Calculated properties

crystal  case  functional  remark  O 1s initial-state CLS (binding-energy scale, perfect-crystal reference) of one atom at a distance of 0.9 Å from the defect centre [eV]  O 1s initial-state CLS (binding-energy scale, perfect-crystal reference) of one atom at a distance of 1.9 Å from the defect centre [eV]  oxygen 1s initial-state core-level shift (CLS) in binding energy with respect to the pristine crystal, for the one atom with the lower value among 2 inequivalent types 2.0 Å from the center of the defect [eV]  initial-state chemical shift of the oxygen 1s binding energy, referenced to the perfect lattice, for the atom with the higher value of 2 distinct kinds lying 2.0 Å from the centre of the defect [eV]  O 1s initial-state CLS (binding-energy scale, perfect-crystal reference) of one atom at a distance of 2.8 Å from the defect centre [eV]  O 1s initial-state CLS (binding-energy scale, perfect-crystal reference) of one atom at a distance of 2.9 Å from the defect centre [eV]
β-gallium oxide  O_i-Ge_Ga pair, charge state -1, at the Ga site coordinated by 4 O at 1.84–1.87 Å  DFT (r2SCAN)  such values missed their lab check  -1.92  -0.68  -0.42  -0.12  0.01  -1.15